DFT results

Formula & Symmetry & Case & Functional & Remark & Result \\
\hline
hydroxylated (101) face of α-cristobalite SiO$_2$ with 4.9 OH nm⁻² present as single silanols & - & those unreacted O-H bonds that were held in place (3 per cell) around the step O-SiMe3* + [AlMe2(OiPr)]2 → O-Al2Me3(OiPr)2* + SiMe4 (earlier: SiMe3(NMe2) binds at O-H and loses NMe2 as HNMe2), 1.6 nm² cell & finite-field PBEsol & not checked against measurements; each bond is taken as a local mode & total IR intensity of their stretching modes before the reaction step (electric field normal to the surface) 30 km/mol \\
Ru(0001), with a quarter layer of O in hcp hollows (2×2) & - & Nb atom (bonded to 5 Cl, and to O of the surface) of intact adsorbed NbCl5, coverage 0.99 per nm² & r2SCAN+rVV10 & - & shortest Nb–Cl bond length 2.32 angstrom; longest Nb–Cl bond length 2.66 angstrom; Nb–O(surf) bond length 2.04 angstrom; height h above the top non-H atom of the adsorbate-free slab 1.6 angstrom \\
monoclinic HfO2 & P21/c & Sn on Hf's site next to interstitial H, net spin 1 μB at charge 0 and 0 μB at charge -1, in a metastable form at charge 0 & DD-r2SCAN & one charge is never the lowest (negative U); it has rearranged away from the named sites; such values missed their lab check & reorganization energy in charge state 0, from the optimized geometry of charge state -1 1.72 eV; reorganization energy in charge state -1, from the optimized geometry of charge state 0 1.97 eV \\
Ge(110) with a full top-site H termination (one H per top Ge atom) after adsorbing 8.8 H per nm² & - & removal of one surface atom as GeH2(g), 1.36 nm² cell & HSE06//r2SCAN+rVV10 & not checked against measurements; a rebuilt layer, which a real surface needn't reach; an upper bound & minimum removal energy over the sites sampled, any ligands coming from the surface 1.98 eV \\
a-SiOₓ (x = 1.75, Si$_{40}$O$_{70}$ model) & - & one triplet O2 molecule, at one cell's bottleneck, in a ring of 8 Si and 8 O atoms, centred 2.3 Å from the nearest atom of the undisturbed glass, closest contact O to O 2.65 Å & r2SCAN+rVV10 & the glass is a bond-switching model; the search can miss sites where the gas takes an electron or reacts & jump length across the barrier 5.9 angstrom; Δr$_{max}$ of the glass atoms (initial to final state of the jump) 0.1 angstrom; E$_m$ of that single hop from its higher-energy site (coarser settings) 0.32 eV; single-hop migration barrier from the deeper site (coarser settings) 0.39 eV \\
cubic scandium(III) oxide & #206 & Cu interstitial, in the lowest form on its migration path & PBEsol & a rival form or path lies close; the supercell may bias an open shell's anisotropy; not checked against measurements & lowest eigenvalue of the elastic dipole tensor in charge state +2, with the Fermi level at the VBM (positive for lattice expansion) 5.9 eV; P$_2$ (principal elastic dipole components ordered P$_1$ ≤ P$_2$ ≤ P$_3$, positive = expansive), q = +2, E$_F$ = E$_{VBM}$ 9.9 eV; P$_1$ in the +2 charge state for E$_F$ = E$_v$ (elastic dipole principal values ordered P$_1$ ≥ P$_2$ ≥ P$_3$, positive for dilatation of the crystal) 13.1 eV \\
amorphous In-Ga-Zn oxide (In:Ga:Zn = 4:2:3) & - & O atom (bonded to 1 In and 3 Zn; 3.33 Å from the defect) at an O vacancy holding one H (charge -1; as H on metal; the missing O was bonded to 1 In, 1 Ga and 1 Zn; nearest metals Ga at 1.8 Å, Zn at 2.5 Å, In at 2.6 Å, Zn at 3.0 Å and In at 3.5 Å) & r²SCAN & such values missed their lab check; a learned potential made the glass; it may ionize in a larger cell; metals trap two of the electrons, and in HSE06 such forms are almost never as stable as charge +1 & ¹⁷O quadrupolar coupling constant C_Q 1.02 MHz; electric field gradient asymmetry parameter 0.61 \\
an extra Ir atom in amorphous GeSe2 & - & charge +1, Fermi level at mid-gap, mean over cells' lowest sites & r2SCAN+rVV10 on r2SCAN geometries & not checked against measurements; a learned potential made the glass; the guest binds to a flaw of the glass in some cells & dissolution energy relative to bulk Ir -0.34 eV; E$_{sol}$ (ref. free Ir atom) -7.92 eV \\
third intermediate in the aqueous cleavage of the Si-O bond of SiF3-OGa(OH)2(H2O) (a cluster model of a silicate of Ga) by OH⁻ & - & 3 further explicit waters, etchant at 1 mol/L, associative path; at this point: adduct & ωB97M-V/SMD//B3LYP-D4 & - & Wiberg index of the scissile Si–O bond to the leaving group 0.59; IAO partial charge of the central Si 2.01 e; charge of the departing O atom in the intrinsic atomic orbital basis -0.85 e \\
clean Al(111) surface & - & Cl atom (bonded to Al of the surface) of the adsorbed product of the step TiCl4 → TiCl3* + Cl*, coverage 0.91 per nm² & RPBE ΔSCF on r2SCAN+rVV10 geometries & not checked against measurements; the product may have lower forms & ΔBE(Cl 2p3/2) vs. Cl bonded to Ti in TiCl$_4$(g) (adsorbate-free surface work function Φ added) -3.80 eV \\
Si(111) with a single hydrogen atom chemisorbed on each first-layer silicon atom & - & etch step (*Si)2SiI2 → the surface without it + SiI2(g) (SiI2 leaving; once the site has reacted with 1 HI), 1.15 nm² cell & HSE06-D3(BJ)//r2SCAN+rVV10 & not checked against measurements; the product is barely a minimum & ΔE to the adsorbed products, before desorption 2.47 eV \\
amorphous In-Ga-Zn oxide (In:Ga:Zn = 1:3:6) & - & O atom (bonded to 4 Zn at 1.95 to 2.02 Å), defect-free, quenched sample 5 & r2SCAN with semicore states & such values missed their lab check; a learned potential made the glass & ¹⁷O quadrupolar coupling constant C_Q -0.93 MHz \\
zinc-blende gallium(III) arsenide & - & substitutional Ni impurity at the Ga site, neutral, 3 unpaired electrons & PBEsol & from a small supercell, whose images affect the defect strongly; sensitive to a small gap between the defect's levels & k$_{stretch}$(Ni–As) for the 4 nearest As atoms 5.6 eV/Å² \\
α-gallium(III) nitride & - & substitutional F impurity at the N site next to a substitutional Mg impurity at the Ga site, charge 0, spin 1/2, about C1 symmetry, nucleus: Ga with 3 N at 1.95 to 1.96 Å, with the most spin & HSE06 & this charge is never the stable one & nuclear quadrupole coupling constant (NQCC) of gallium-69 24.0 MHz; asymmetry parameter η 0.09; N↑ − N↓ in the atom's Voronoi cell 0.396 electrons; s contribution to the site's PAW-sphere spin magnetisation 0.106 electrons; net p-electron spin within the atom's projector augmented-wave sphere 0.145 electrons; d-projected spin magnetization within the atom's PAW sphere 0.004 electrons \\
am-Ga$_2$O$_3$ & - & Ga atom (bonded to 5 O; 3.53 Å from the defect) at interstitial H (charge +1; as a hydroxyl; nearest metals Ga at 2.5 Å, Ga at 2.5 Å, Ga at 2.7 Å, Ga at 2.9 Å and Ga at 3.1 Å) & HSE06 on r2SCAN geometries & such values missed their lab check; a learned potential made the glass & C_Q(⁷¹Ga) 26.7 MHz \\
clean InN(10-10) & - & reaction Al(CH3)3(g) → Al(CH3)2* + CH3* (dissociative adsorption; Al(CH3)2 goes to the N atom and CH3 to the In atom) at two top atoms that face each other across a trough (bare In and bare N), 1.61 nm² cell & RPBE//r2SCAN+rVV10 & not checked against measurements & adsorption energy before reaction (negative if bound) -1.07 eV; reaction energy relative to the separated reactants -1.19 eV \\
rearranged form of amorphous Al2O3 with F & - & one impact of a neutral 25 eV Ar atom, incident along the normal, on a line that passes 0.41 Å from Al 1.6 Å below the top and 1.94 Å from O 0.8 Å below the top, slab at 0 K, depths below the host's highest atom, negative above it & r2SCAN molecular dynamics & one trajectory, not a mean; a learned potential made the glass & increase in potential energy at t = 55.7 fs 12.27 eV; increase in potential energy at t = 80.2 fs 13.05 eV; increase in potential energy at t = 103.1 fs 14.06 eV; increase in potential energy at t = 126.6 fs 12.66 eV; increase in potential energy at t = 174.5 fs 11.02 eV; increase in potential energy at t = 198.5 fs 10.07 eV \\
WS$_2$ (2H, freestanding monolayer, 2% biaxial tension) with P in place of one S atom & - & - & HSE06 & not checked against measurements & formation energy when neutral (from black P and α-S) 2.02 eV \\
an O vacancy near the interface of SiO2 on the polar faces of Al0.25Ga0.75N & - & 1.8 Å into the amorphous SiO2 from interface 2, the N face, (000-1), of Al0.25Ga0.75N against SiO2, at a site bonded to 1 Ga + 1 Si & HSE06 & one site in one model; the defect moves or rebonds away from this site; not converged with the cell's size; this method missed its lab check & U_eff = E(q+1) + E(q−1) − 2E(q) at q = +1 -1.66 eV \\
Ru(cyclo[C(CHCH3)CHCHCHCH]) adsorbed on Ru/Si-terminated CsCl-type RuSi(110) precovered with 12.3 Si per nm² & - & 0.97 nm² cell & optB88-vdW//rev-vdW-DF2 & the same calculation in rev-vdW-DF2 missed its lab check on clean surfaces; the surface itself rearranges & E$_{form}$ (ref. Ru(s), CH$_4$(g), H$_2$(g)) 6.23 eV; adsorption energy difference from the bare surface (positive if weaker) -0.77 eV \\
(100) surface of Si$_{0.5}$Ge$_{0.5}$ in the 2×1 reconstruction with one Cl at each end of every dimer & - & etch step (*Ge)(*Si)GeCl2 + HCl(g) → (*Ge)GeCl3 + *SiH (HCl breaking the Ge-Si back bond; once the site has reacted with 1 HCl), at the Ge that starts bonded to Cl at 2.17, Cl at 2.18, Si at 2.41 and Ge at 2.45 Å, whose 2.41 Å bond breaks, 1.22 nm² cell & HSE06-D3(BJ)//r2SCAN+rVV10 & r2SCAN+rVV10 missed its lab check on barriers; a lower path may exist; includes the strain of a crowded layer; one random arrangement of the alloy & barrier height ΔE‡ above the adsorbed pre-reaction complex 1.96 eV; transition-state energy relative to the separated reactants 1.76 eV; backward barrier 2.02 eV; effective barrier (largest energy rise from an earlier to a later state along the pathway) 1.96 eV \\
Cl replacing Co at the Σ9 (221) symmetric tilt grain boundary about [1$\bar{1}$0] in fluorite-type CoSi$_2$ & - & substituting for Co 1.4 Å from the boundary plane, one solute atom per 1.27 nm² & r²SCAN & not checked against measurements & ΔE$_{seg}$ from a substitutional site in bulk CoSi$_2$ (negative = attractive) 0.48 eV \\
NiSi (nickel monosilicide) & #62 & randomly placed Pd atoms on Ni sites, 3.1 per 100 lattice sites, or 6% of the Ni sites & r2SCAN on PBEsol geometries & - & approximate Ni share of the projected DOS at the Fermi level 77 %; approximate Si share of the projected DOS at the Fermi level 19 %; approximate Pd share of the projected DOS at the Fermi level 3 % \\
amorphous ZrO$_2$ capacitor with TiN(001) electrodes and 5.2 excess O atoms per nm² & - & O atom (bonded to 1 Ti at 1.87 Å and 2 Zr at 2.12 to 2.22 Å; 2.8 Å from the defect's centre; 1.9 Å into the amorphous ZrO2 from the electrode's outer plane) at F on O's site (1.9 Å into the amorphous ZrO2 from the electrode's outer plane) in a stack & r2SCAN ΔSCF & atoms' shifts narrowly missed their lab check; one small model of the interface; the oxide's binding energies are probably too high & O 1s BE (vs. E$_F$, calibrated to one measured line) 530.04 eV \\